Compound	Space group	Method	Remark	E_form [eV per atom]
CO2 (carbon dioxide)	P42/mnm	RPA@r2SCAN	-	-1.38
C4H6N2Se3	P21/c	rVV10	-	0.10
Ba2RuHgO6	Fm-3m	PBEsol	-	-1.63
S2Se2TeZn5	R3m	PET-OMat-S (machine-learned potential)	-	-0.38
SnHg2Zn3Se6	C2	HSE06	doubtful: it includes the strain energy of another functional's geometry	-0.37
Ga2NSn2Y2	I4/mmm	LDA	doubtful: it includes the strain energy of another functional's geometry	-0.66
Cd3MgSe4	C2/m	optPBE-vdW	-	-0.69
C13H6Se12	P-1	rVV10	-	0.38
BeCd2S2Se	Imm2	PBEsol	-	-0.70
Hg5ZnS2Te4	P3m1	PET-OMat-S (machine-learned potential)	-	-0.19
stannite-type copper manganese tin sulfide	-	PET-OMat-S (machine-learned potential)	-	-0.43
Cl3GeH4N	R3	r2SCAN+D3(BJ)	-	-0.78
InAl5PSb5	P3m1	vdW-DF2	-	-0.33
AgPd2Sr2	Immm	SG4	-	-0.45
AuBiLaSb	Pmm2	r2SCAN	-	-0.80
CdCoO4Rh	Pnma	PBE+U	-	-1.21
AlCo3Ge2Ti2W	Pm	PBEsol	-	-0.38
VCu2	Immm	PBEsol	-	0.11
In3GaAl3As7	R3m	PBEsol	-	-0.29
C3CdZr4	P63/mmc	PET-OMAD-S (machine-learned potential)	-	-0.79
BaLi2SiS3Se	P1	SCAN	doubtful: it includes the strain energy of another functional's geometry	-1.56
As4Ba3Cu2Mg2	P-3m1	SCAN	doubtful: it includes the strain energy of another functional's geometry	-0.98
GaMg2N	R-3m	BEEF-vdW	-	-0.44
Bi2ILaO4	P4/mmm	HSE06	doubtful: it includes the strain energy of another functional's geometry	-1.97